Within r2SCAN+rVV10, HfCl4 adsorbed on a full inhibitor layer of butylphosphonic acid (bound by BuPO3H2 → PC4H10O3* + ½ H2; 5.4 per nm²), less one molecule per cell, on bare W(110) (1.48 nm² cell) (remark: the adsorbed precursor has a lower state, perhaps behind a barrier; the reference layer relaxed to a lower form) is found to have a nearest-neighbour distance from the molecule's Hf to inhibitor H of 3.08 Å, a precursor Hf height relative to the top of the undisturbed layer (highest heavy atom) of 1.8 Å and an adsorbate net charge from Bader analysis of -0.16 e.
(cyclopentadienyl)tris(dimethylamido)hafnium adsorbed on a full inhibitor layer of butylphosphonic acid (bound by BuPO3H2 → PC4H10O3* + ½ H2; 5.4 per nm²) on Cu(111) (clean surface) (A = 1.48 nm² per cell) was studied in r2SCAN+rVV10, where its nearest-neighbour distance from the molecule's Hf to inhibitor H equals 3.52 Å, its precursor Hf height relative to the top of the undisturbed layer (highest heavy atom) equals 3.9 Å and its adsorbate net charge from Bader analysis equals 0.01 e.